crystal & symmetry & system & theory & result \\
\hline
cubic SrCu$_3$Zr$_4$O$_{12}$ & No. 204 & - & r2SCAN and HSE06 & highest polar longitudinal frequency 705 cm-1 \\
Ba3CaSe4 & Cmmm & - & r2SCAN+rVV10 & highest phonon frequency 205 cm-1; highest longitudinal phonon frequency at gamma 205 cm-1; mean phonon frequency 108 cm-1; Debye temperature of the mean phonon frequency 206 K; widest phonon gap 0 cm-1; zero point energy 20.0 meV/atom \\
CaPdZnSi2 & I-4m2 & - & r2SCAN & plasma energy 5.2 eV; root mean square Fermi speed 0.83 ×10⁶ m/s; states of both spins at Fermi level 0.26 per eV per atom; electron phonon coupling lambda 0.26; transport electron phonon coupling 0.28; phonon energy below which half of the transport coupling lies 15 meV \\
BaBiO(BO3) & Pnma & electrons & r2SCAN with spin–orbit coupling & Seebeck coefficient at 900 K (doping 1e+18 per cm³) -767 μV/K; Seebeck coefficient at 900 K (doping 1e+19 per cm³) -569 μV/K; Seebeck coefficient at 900 K (doping 1e+20 per cm³) -372 μV/K; Seebeck coefficient at 900 K (doping 1e+21 per cm³) -183 μV/K \\
orthorhombic Mg$_2$InSbN$_4$ & No. 31 & - & r2SCAN & isochoric specific heat at 298 K 0.427 J/(g K) \\
antifluorite Mg2Sn & Fm-3m & electrons & HSE06 with spin–orbit coupling & highest power factor over relaxation time (300 K) 16 ×10¹⁰ W/(m K² s); highest power factor over relaxation time (600 K) 57 ×10¹⁰ W/(m K² s); highest power factor over relaxation time (900 K) 110 ×10¹⁰ W/(m K² s) \\
cubic YRhTe & No. 216 & 600 K & r2SCAN & frequency below which heat is carried in 100 nm grains (50%) 80 cm-1; frequency below which heat is carried in 100 nm grains (90%) 123 cm-1 \\
orthorhombic potassium trichlorocuprate(I) (K$_2$CuCl$_3$) & No. 62 & - & r2SCAN+rVV10 & vibrational free energy (50 K) 24 meV/atom; vibrational free energy (100 K) 18 meV/atom; vibrational free energy (200 K) -6 meV/atom; vibrational free energy (298 K) -41 meV/atom; vibrational free energy (600 K) -193 meV/atom; vibrational free energy (1000 K) -454 meV/atom \\